At the DFT (r2SCAN) level, RbMgCuSe2 in P2/c, no. 13 (fixed KMgCuSe2 cell) shows a mean nearest-neighbour distance of 2.551 Å and a mean distance between the rubidium site and the 6 closest atoms of 3.453 Å. At the DFT (r2SCAN) level, K2TaNbO6 in Imm2 (+2% biaxial strain in the (010) plane, other dimensions held) shows a mean nearest-neighbour distance of 2.082 Å, a smallest first-neighbour distance of oxygen of 1.881 Å and a maximum distance from O to its first-shell neighbors of 2.229 Å. At the DFT (r2SCAN) level, Mg2Nb2Ti in I4/mmm, no. 139 (fixed Mg2Hf2Ti cell) shows a mean nearest-neighbour distance of 2.983 Å and a mean distance between the niobium site and the 12 closest atoms of 3.066 Å. At the DFT (r2SCAN) level, InGaAs2 in P3m1, no. 156 (fixed InGaSb2 cell) shows a mean nearest-neighbour distance of 2.699 Å and a mean distance between the arsenic site and the 4 closest atoms of 2.751 Å. At the DFT (r2SCAN) level, Ti2V4CN5 in P3m1 (on the lattice of Ti2W4CN5) shows a mean nearest-neighbour distance of 2.145 Å and a mean distance between the vanadium site and the 6 closest atoms of 2.148 Å. According to hybrid DFT (HSE06), Cd5S2Se3 in R3m, no. 160 ((0001) in-plane biaxial strain of +1%, no out-of-plane cell relaxation) has a mean nearest-neighbour distance of 2.614 Å, a smallest first-neighbour distance of cadmium of 2.561 Å and a maximum distance from Cd to its first-shell neighbors of 2.674 Å. According to DFT (r2SCAN), GaAl2As3 in P3m1 (+2% biaxial strain in the (10-10) plane, other dimensions held) has a mean nearest-neighbour distance of 2.475 Å, a smallest first-neighbour distance of arsenic of 2.474 Å and a maximum distance from As to its first-shell neighbors of 2.502 Å. At the DFT (r2SCAN) level, Ba2LaNbO6 in C2/m, no. 12 (ε = +2% along [010], all other strain components zero) shows a mean nearest-neighbour distance of 2.189 Å, a smallest first-neighbour distance of niobium of 2.005 Å and a maximum distance from Nb to its first-shell neighbors of 2.017 Å. According to r2SCAN+D3(BJ), HfSn2S4Se2 in Cm (+2.4% biaxial strain in the (001) plane, other dimensions held) has a mean nearest-neighbour distance of 2.589 Å, a smallest first-neighbour distance of sulfur of 2.531 Å and a maximum distance from S to its first-shell neighbors of 2.729 Å. According to DFT (r2SCAN), CrB-type niobium monoboride in Cmcm, no. 63 (shear strain of +1.5% between the [001] and [010] directions) has a mean nearest-neighbour distance of 2.136 Å, a smallest first-neighbour distance of boron of 1.869 Å and a maximum distance from B to its first-shell neighbors of 1.899 Å. According to DFT (r2SCAN), MgHg4Se4Te in I-4m2, no. 119 ((001) in-plane biaxial strain of +3.6%, no out-of-plane cell relaxation) has a mean nearest-neighbour distance of 2.737 Å, a smallest first-neighbour distance of selenium of 2.661 Å and a maximum distance from Se to its first-shell neighbors of 2.757 Å. According to HSE06+D3, GeBr4 (germanium(IV) bromide) in I-42m, no. 121 (fixed SiBr4 cell) has a mean nearest-neighbour distance of 2.276 Å and a mean distance between the germanium site and the 4 closest atoms of 2.276 Å. At the DFT (r2SCAN) level, Hg2Zn3S2Te3 in R3m (on the lattice of Cd2Zn3S2Te3) shows a mean nearest-neighbour distance of 2.549 Å and a mean distance between the mercury site and the 4 closest atoms of 2.677 Å. At the DFT (r2SCAN) level, rock-salt CaO in Fm-3m (+1.6% biaxial strain in the (111) plane, other dimensions held) shows a mean nearest-neighbour distance of 2.423 Å, a smallest first-neighbour distance of oxygen of 2.423 Å and a maximum distance from O to its first-shell neighbors of 2.423 Å. According to DFT (r2SCAN), Cd3ZnO4 in Pm, no. 6 (shear strain of +5.4% between the [001] and [010] directions) has a mean nearest-neighbour distance of 2.078 Å, a smallest first-neighbour distance of oxygen of 1.958 Å and a maximum distance from O to its first-shell neighbors of 2.233 Å. According to DFT (r2SCAN), SnGe3 in P-4m2 (+2.25% shear strain between [110] and [001]) has a mean nearest-neighbour distance of 2.521 Å, a smallest first-neighbour distance of tin of 2.612 Å and a maximum distance from Sn to its first-shell neighbors of 2.629 Å. At the DFT (r2SCAN) level, Tl2SnTe in I-42d, no. 122 (fixed In2SnTe cell) shows a mean nearest-neighbour distance of 2.835 Å and a mean distance between the thallium site and the 4 closest atoms of 2.877 Å. At the DFT (r2SCAN) level, Pb2ZnSe2Te in P-3m1 (on the lattice of Pb2CdSe2Te) shows a mean nearest-neighbour distance of 3.010 Å and a mean distance between the zinc site and the 6 closest atoms of 2.854 Å. At the DFT (r2SCAN) level, Fe2Co3Ge in P-3m1, no. 164 (ε = -3% along [0001], all other strain components zero) shows a mean nearest-neighbour distance of 2.391 Å, a smallest first-neighbour distance of iron of 2.385 Å and a maximum distance from Fe to its first-shell neighbors of 2.838 Å. At the DFT (r2SCAN) level, Cu2IrAg in Pmmm, no. 47 (fixed Ru2IrAg cell) shows a mean nearest-neighbour distance of 2.590 Å and a mean distance between the copper site and the 12 closest atoms of 2.746 Å. At the DFT (r2SCAN) level, BeCd4Se3Te2 in Imm2 (on the lattice of BeZn4Se3Te2) shows a mean nearest-neighbour distance of 2.456 Å and a mean distance between the cadmium site and the 4 closest atoms of 2.552 Å. According to DFT (r2SCAN), CuAl3As2Se2 in P-4m2, no. 115 (fixed CuAl3As2Te2 cell) has a mean nearest-neighbour distance of 2.530 Å and a mean distance between the selenium site and the 4 closest atoms of 2.533 Å. At the hybrid DFT (HSE06) level, Mg2AgGaTe4 in I-42m, no. 121 (ε = +4.5% along [001], all other strain components zero) shows a mean nearest-neighbour distance of 2.736 Å, a smallest first-neighbour distance of magnesium of 2.837 Å and a maximum distance from Mg to its first-shell neighbors of 2.837 Å. At the r2SCAN+D3(BJ) level, ZrSnPtS6 in P3m1 (+1.5% shear strain between [1-100] and [0001]) shows a mean nearest-neighbour distance of 2.504 Å, a smallest first-neighbour distance of platinum of 2.403 Å and a maximum distance from Pt to its first-shell neighbors of 2.405 Å. At the r2SCAN+rVV10 level, α-germanium monosulfide (shear strain of +1.5% between the [010] and [100] directions) shows a mean nearest-neighbour distance of 2.423 Å, a smallest first-neighbour distance of sulfur of 2.423 Å and a maximum distance from S to its first-shell neighbors of 2.438 Å. At the DFT (r2SCAN) level, InGa3P2Sb2 in R3m, no. 160 (fixed InGa3As2Sb2 cell) shows a mean nearest-neighbour distance of 2.529 Å and a mean distance between the phosphorus site and the 4 closest atoms of 2.510 Å. According to DFT (r2SCAN), WTa in Fd-3m, no. 227 (fixed WMo cell) has a mean nearest-neighbour distance of 2.737 Å and a mean distance between the tantalum site and the 8 closest atoms of 2.737 Å. According to DFT (r2SCAN), Ir3Mg in Cmmm, no. 65 (fixed Ir3Zn cell) has a mean nearest-neighbour distance of 2.698 Å and a mean distance between the magnesium site and the 12 closest atoms of 2.708 Å. According to DFT (PBEsol), Sn3CdZn2O6 in P3m1, no. 156 (remark: doubtful) has a mean nearest-neighbour distance of 2.092 Å, a c lattice constant of 19.57 Å and a mean distance between the tin site and the 4 closest atoms of 2.332 Å. According to DFT (r2SCAN), InAl4Sb3As2 in R3m, no. 160 (fixed GaAl4Sb3As2 cell) has a mean nearest-neighbour distance of 2.557 Å and a mean distance between the indium site and the 4 closest atoms of 2.607 Å. At the hybrid DFT (HSE06) level, Cd2Zn2Se3Te in Pm, no. 6 (shear strain of +6.75% between the [001] and [010] directions) shows a mean nearest-neighbour distance of 2.535 Å, a smallest first-neighbour distance of zinc of 2.466 Å and a maximum distance from Zn to its first-shell neighbors of 2.691 Å. At the DFT (r2SCAN) level, AlB2-type niobium diboride in P6/mmm, no. 191 (shear strain of +2.4% between the [11-20] and [0001] directions) shows a mean nearest-neighbour distance of 2.000 Å, a smallest first-neighbour distance of niobium of 2.418 Å and a maximum distance from Nb to its first-shell neighbors of 2.468 Å.